Simulation summary

Within r²SCAN, a slab cut parallel to the (010) plane of CoNiSi2 (around 12 Å in thickness, indices relative to the ordered structure's axes, outermost Co exchanged for Ir) is found to have a workfunction of 4.55 eV.

The (110) surface of LiIrGa2 (Fm-3m) (4.3 Å film) was studied in PBEsol, where its workfunction equals 3.83 eV.

The point defect Sb_{Sn} in Co3InSnS2 (R-3m, #166) (1 out of 4) was studied in PW91 (remark: doubtful: it includes the strain energy of another functional's geometry), where its substitutional energy equals 0.40 eV.

ZrCoH3 (Cmcm, #63) was studied in PBE, where its near-Fermi-level density of states (DOS, window half-width ≈ 0.2 eV) equals 0.368 states/eV per atom, its spin polarisation in the vicinity of the Fermi level equals 1.39 % and its largest single-site spin moment (m_max) equals 0.660 μ_B.

Within PBE, IrAuIn4 (11-20) (R-3m, #166) (4.6 Å thick) is found to have a specific surface energy of 0.70 J m-2.

Within PET-OMat-S (machine-learned potential), the neutral point defect W_{Ta} in TaWMoP3 (Amm2, #38) (30-atom supercell, referenced to the pure elements) is found to have an energy of formation of 1.01 eV.

Within PBEsol, AgInSn (P3m1, #156) is found to have a min. optical phonon freq. at Γ (imag. as negative) of 60.60 cm^-1.

The point defect Ba_{Sr} in cubic Laves phase SrPt2 (1 out of 8) was studied in SCAN (remark: doubtful: it includes the strain energy of another functional's geometry), where its substitutional energy equals 0.45 eV.

Within r²SCAN, Cd2MgZnS2Se2 (Fmm2, #42) (remark: doubtful: it includes the strain energy of another functional's geometry) is found to have an excess enthalpy over a mechanical mixture of Pmm2 CdZnSSe and Pmm2 CdMgSSe of 0.937 meV per atom.

VCr3Te6 (R-3) was studied in revPBE (remark: doubtful: it includes the strain energy of another functional's geometry), where its formation energy from the elements equals -0.29 eV per atom.

MnFe2Ni3 (P2/m) was studied in PET-OMat-S (machine-learned potential), where its average volume per atom equals 11.4 Å³/atom.

Li4ZrPbO6 (C2, #5) was studied in r²SCAN, where its electron effective mass equals 0.72 m₀.